Compound & Symmetry & System & Functional & Remark & Result \\
\hline
AgC$_2$N$_3$ & P3$_1$21 & (10-10)-oriented surface, top layer N, then C, a half-occupied layer of C$_2$N$_2$, N, Ag and N, from the bulk band edges & r2SCAN+rVV10 & - & conduction band minimum below the vacuum level 3.3 eV \\
InMg$_2$CuS$_4$ & I-42m & vacant In site & HSE06 & further charges may be stable & (3−/2−) defect level above the top of the valence band 1.92 eV; (3−/2−) defect level below the bottom of the conduction band 0.49 eV \\
VAlO$_4$ & C2/m & substitutional F on the O site, crystallographic site 4i, (x, y, z) = (0.14, 0, 0.01) & r2SCAN with HSE06 band edges & further charges may be stable & (0/+) defect level above the top of the valence band 2.48 eV; (0/+) defect level below the bottom of the conduction band 1.39 eV \\
In$_2$TeSe$_4$ & I4/m & (100)-oriented surface, top layer Se, then Se and In$_2$Te, from the bulk band edges & HSE06 & - & conduction band minimum below the vacuum level 4.5 eV \\